Task: estimate the r2SCAN meta-GGA result for HfNiZn11 [C2/m].
Answer: calculated SOC-corrected band gap 0.00 eV

Q: What does r2SCAN meta-GGA give for LaSc2MgCu4 [R-3m, #166]?
A: The color coordinate L* is 79, the a* is -2, the CIE b* is 9 and the C* is 9.

Task: estimate the r2SCAN meta-GGA result for K2(HF)4(HF2)F [P21/c, #14].
Answer: G-modulus 9.2 GPa, Young's modulus (Y) 24.1 GPa, ν 0.30, mass per unit volume 2.17 g cm⁻³, modulus of hydrostatic compression 20.3 GPa and universal elastic anisotropy index 0.05

Task: estimate the r2SCAN meta-GGA result for La7Sn [Fm-3m, #225].
Answer: imaginary dielectric function ε2 (interband only) at 0.5 eV 154, imaginary dielectric function ε2 (interband only) at 0.75 eV 97, imaginary dielectric function ε2 (interband only) at 1 eV 64, imaginary dielectric function ε2 (interband only) at 1.25 eV 33, imaginary dielectric function ε2 (interband only) at 1.5 eV 26 and imaginary dielectric function ε2 (interband only) at 2 eV 20

Q: What does r2SCAN meta-GGA give for SrMg2Cu [Cmcm, #63]?
A: The Mg quadrupolar coupling magnitude is 4.28 MHz, the position of the highest-frequency peak in the magnesium NQR spectrum is 1.16 MHz, the electric field gradient Vzz at Cu is 3.43 ×10²¹ V/m², the EFG asymmetry parameter η at the Cu site is 0.56, the Cu quadrupolar coupling magnitude is 18.2 MHz and the position of the highest-frequency peak in the copper NQR spectrum is 9.59 MHz.

Q: What does r2SCAN shifted to the HSE06 gap give for Na3Y3PtO8 [R-3m, #166]?
A: The long-wavelength refractive index is 1.90, the electronic contribution to the dielectric constant is 3.61, the n(589 nm) is 1.94, the long-wavelength birefringence is 0.143, the birefringence at 589 nm is 0.157 and the νd is 30.

Q: What does r2SCAN meta-GGA give for Tb4PdGa12 [Im-3m]?
A: The imaginary dielectric function ε2 (interband only) at 0.5 eV is 110, the imaginary dielectric function ε2 (interband only) at 0.75 eV is 70, the imaginary dielectric function ε2 (interband only) at 1 eV is 54, the imaginary dielectric function ε2 (interband only) at 1.25 eV is 47, the imaginary dielectric function ε2 (interband only) at 1.5 eV is 36 and the imaginary dielectric function ε2 (interband only) at 2 eV is 28.

Q: What does r2SCAN+rVV10 give for Ba7Ga4Sb9 [Pmmn, #59]?
A: The number of 5p electrons per barium atom in filled states is 6.0, the normalized first moment of the occupied Ba 5p projected density of states about EF is -14.02 eV, the number of 4s electrons per gallium atom in filled states is 1.2, the normalized first moment of the occupied Ga 4s projected density of states about EF is -7.23 eV, the number of 4p electrons per gallium atom in filled states is 2.2 and the number of 5s electrons per antimony atom in filled states is 1.7.

Task: estimate the r2SCAN meta-GGA result for Pt12Zn3Ge [P4/mmm, #123].
Answer: reflectivity (450 nm) 60 %, reflectivity (550 nm) 66 %, reflectivity (633 nm) 66 % and reflectivity (650 nm) 64 %

Q: What does HSE06 hybrid DFT give for Rb3Dy3TeS8 [R-3m, #166] (remark: 4f levels left out)?
A: The calculated electronic band gap is 2.48 eV.

Q: What does r2SCAN meta-GGA give for Zr2CuGa3 [Fmmm, #69]?
A: The λ_dip (reflectance) is 460 nm and the reflectivity at the dip is 44 %.

Task: estimate the r2SCAN meta-GGA result for Eu(OH)Cl [P63mc, #186].
Answer: stiffness matrix element C11 71.6 GPa, stiffness matrix element C12 33.5 GPa, stiffness matrix element C13 24.8 GPa, stiffness matrix element C33 65.3 GPa and stiffness matrix element C44 16.2 GPa

Q: What does r2SCAN+rVV10 give for BaPd4Bi12 [Im-3]?
A: The orbital-resolved DOS at EF for Ba 5d (eV⁻¹ per Ba atom) is 0.40, the orbital-resolved DOS at EF for Pd 4d (eV⁻¹ per Pd atom) is 0.35, the orbital-resolved DOS at EF for Bi 6s (eV⁻¹ per Bi atom) is 0.079 and the orbital-resolved DOS at EF for Bi 6p (eV⁻¹ per Bi atom) is 0.54.

Task: estimate the r2SCAN+rVV10 result for Na2BaPuCl8 [P2/m, #10].
Answer: energy above hull (E_hull) 60 meV/atom, cohesive energy 3.87 eV atom⁻¹, mass per unit volume 3.69 g cm⁻³ and DFT+SOC formation energy -2.317 eV atom⁻¹

Task: estimate the r2SCAN meta-GGA result for ZnIr2S4 [Fd-3m].
Answer: band gap pressure coefficient 6.0 meV/GPa, calculated ∂Eg/∂(ln V) -0.73 eV, calculated aV (lowest direct gap) -0.59 eV and modulus of hydrostatic compression 122 GPa

Q: What does r2SCAN meta-GGA give for SrCa2 [P4/nmm, #129]?
A: The net magnetization is 0.13 μB/atom.

Q: What does r2SCAN meta-GGA give for Y4Ti2Nb2O15 [Imm2]?
A: The r²SCAN bandgap excluding SOC is 3.10 eV.

Task: estimate the r2SCAN meta-GGA result for YMg3Zn8 [R3m, #160].
Answer: imaginary dielectric function ε2 (interband only) at 3 eV 12 and imaginary dielectric function ε2 (interband only) at 5 eV 3.4

Task: estimate the r2SCAN+rVV10 result for Na3TaSeS3 [R3m, #160].
Answer: S quadrupolar coupling magnitude 1.11 MHz and position of the highest-frequency peak in the sulfur NQR spectrum 0.570 MHz

Task: estimate the r2SCAN shifted to the HSE06 gap result for 4H-Ge.
Answer: calculated excess of the optical onset over the energy gap 0.25 eV, lowest photon energy with direct absorption coefficient α_dir ≥ 10 μm⁻¹ 2.12 eV, direct contribution to the absorption coefficient at 589 nm 9.2 per μm and photovoltaic efficiency limit of a 0.5 μm film from direct optical transitions 15.1 %

Task: estimate the r2SCAN meta-GGA result for Sm2Ta2O7Cl2 [C2/m, #12].
Answer: splitting of the top two valence bands 0.07 eV

Q: What does r2SCAN + spin-orbit coupling give for FeWN2 [P63/mmc, #194]?
A: The MAE density is 2.49 MJ/m³ and the magneto-crystalline anisotropy energy E_MCA is 0.61 meV per magnetic atom.

Task: estimate the r2SCAN+rVV10 result for Sr4LaY3Te8 [R-3m, #166].
Answer: shortest Y–Te distance 3.13 Å, shortest La–Te distance 3.20 Å and shortest Sr–Te distance 3.22 Å

Q: What does r2SCAN meta-GGA give for Sc2ZrRh5Si2 [P4/mbm, #127]?
A: The ratio of absorption cross-section to particle volume for a small sphere suspended in water at wavelengths of 400 to 700 nm is 14 μm²/μm³ and the ratio of absorption cross-section to particle volume for a small sphere suspended in water at wavelengths of 700 to 1350 nm is 5.1 μm²/μm³.

Task: estimate the r2SCAN+rVV10 result for Tl3Tm2ScTe6 [C2/m, #12].
Answer: electron mass parallel to the a-axis 0.45 mₑ, electron mass parallel to the b-axis 0.52 mₑ and electron effective mass perpendicular to the ab plane 10 mₑ

Task: estimate the r2SCAN meta-GGA result for Na2BiSbS4 [P2/m, #10].
Answer: electron mass parallel to the b-axis 0.20 mₑ, electron mass parallel to the a-axis 0.20 mₑ and electron effective mass perpendicular to the ab plane 2.8 mₑ

Q: What does r2SCAN meta-GGA give for CaMnGe3 [P63/mmc]?
A: The imaginary dielectric function ε2 (interband only) at 3 eV is 19 and the imaginary dielectric function ε2 (interband only) at 5 eV is 7.8.

Q: What does r2SCAN meta-GGA give for Y3Cu2In [P4/mmm, #123]?
A: The number of 5p electrons per indium atom in filled states is 2.3 and the normalized first moment of the occupied In 5p projected density of states about EF is -2.13 eV.

Q: What does r2SCAN+rVV10 shifted to the HSE06 gap give for SrCdSbBr [R-3m]?
A: The ordinary-ray index of refraction at a wavelength of 589 nm is 3.37 and the refractive index nc at 589 nm is 2.96.

Task: estimate the r2SCAN+rVV10 result for BaHfSe3 [P-1, #2].
Answer: electron effective mass mn* (density of states) 0.28 mₑ, electron effective density of states (Nc) at room temperature 3.6e+18 cm^-3, energy difference between the first and second conduction bands 1.53 eV, hole effective mass mp* 0.62 mₑ, m*_DOS,h 1.4 mₑ and effective density of states for holes at room temperature 4.1e+19 cm^-3

Task: estimate the r2SCAN meta-GGA result for Ca3UZr2N6 [C2/m].
Answer: μ_U 0.87 Bohr magnetons

Q: What does r2SCAN meta-GGA give for PtZnIn4 [P4/mmm]?
A: The ratio of absorption cross-section to particle volume for a small sphere suspended in water at wavelengths of 400 to 700 nm is 11 μm²/μm³ and the ratio of absorption cross-section to particle volume for a small sphere suspended in water at wavelengths of 700 to 1350 nm is 3.7 μm²/μm³.